Crystal	Space group	Method	CBM effective mass [m_e]
PbSrCu2Lu2S6	Amm2	DFT (r2SCAN)	0.65